{"formula": "A15 V3Al", "case": "beryllium incorporated on the aluminum sublattice (Be_{Al}), substituted fraction x = 1/8", "xc": "DFT (PBEsol)", "density of states within about 0.4 eV of the Fermi energy [states/eV per atom]": 1.450}